DFT results

When 4H-zinc sulfide is calculated with LDA, the effective mass of electrons is 0.17 m_e. Experiment gives ZnS (hexagonal (C6v)) an electron mass of 0.28 m_e (single crystal).
We ran rSCAN on Cs2LiAgCl4 in P4mm and found that its effective mass of electrons is 0.40 m_e.